DFT results

crystal, system, functional, remark, quadrupole coupling C_Q of ¹⁷O [MHz]
"InGaZnO4 (amorphous, quench rate = 3 K/ps)", "O atom (bonded to 1 Ga and 2 Zn at 1.79 to 1.97 Å), quenched structure 8, no defects", LAK on r²SCAN geometries, such values missed their lab check; a learned potential made the glass, 4.54